Simulation summary

Ge5SnSTeSe4 (Cm)
functional: PBEsol
E_form: -0.2 eV atom⁻¹

Sb2O3 (P6_3mc, no. 186), external pressure of 8 GPa
functional: r2SCAN
directional harmonic mean hole mass ⟨1/m_h*⟩⁻¹: 0.876 m_0

HgRhF6 (R-3, no. 148)
functional: PBEsol
electronic DOS in a window of about ±0.2 eV centered on the Fermi energy: 0.766 states/eV per atom
electron spin polarization in an energy window around E_F: -94.78 %
max. atomic spin moment m_s: 0.570 μ_B

Co4STe3 (P4mm, no. 99)
functional: rev-vdW-DF2
electronic DOS in a window of about ±0.2 eV centered on the Fermi energy: 1.100 states/eV per atom

CuVO3 (Im-3, no. 204), -2% isotropic strain within the (001) plane
functional: r2SCAN
crystallographic density D_x: 5.901 g/cm³
average nearest-neighbour interatomic distance: 1.920 Å
shortest bond length from V to its first coordination sphere: 1.870 Å
longest V–neighbour distance in the first coordination sphere: 1.919 Å
strain along the (001) plane normal: 1.478 %

Cr2Fe (Fmmm, no. 69)
functional: PET-OMat-S (machine-learned potential)
remark: without LO-TO splitting
highest phonon wavenumber at q = 0 (without LO–TO splitting): 293 1/cm

Co4Pd3Ni (Immm, no. 71)
functional: EAM (force field)
Hill-averaged shear modulus G_H: 56.67 GPa
polycrystalline Young's modulus (Hill): 153.5 GPa
ν_VRH: 0.354
polycrystalline longitudinal sound velocity: 5.004 km/s
polycrystalline transverse sound velocity: 2.378 km/s
θ_D from the mean sound velocity: 341.3 K

C20H20AsF6O4S12 (P-1, no. 2), external pressure of 1 GPa
functional: PBEsol+D3(BJ)
electronic DOS in a window of about ±0.4 eV centered on the Fermi energy: 0.069 states/eV per atom

PbCu3O2Se2 (Fmm2, no. 42)
functional: r2SCAN
average volume per atom: 19 Å³/atom

TiMo2S8 (C2/m, no. 12)
functional: r²SCAN+rVV10
average volume per atom: 21 Å³/atom

ScCu4Cd (F-43m, no. 216)
functional: HSE06
bulk elastic modulus: 107 GPa

CrPS3 (C2/m, no. 12), constrained to the CrPSe3 lattice
functional: LDA
electronic DOS in a window of about ±0.2 eV centered on the Fermi energy: 0.364 states/eV per atom
electron spin polarization in an energy window around E_F: -32.91 %
max. atomic spin moment m_s: 3.043 μ_B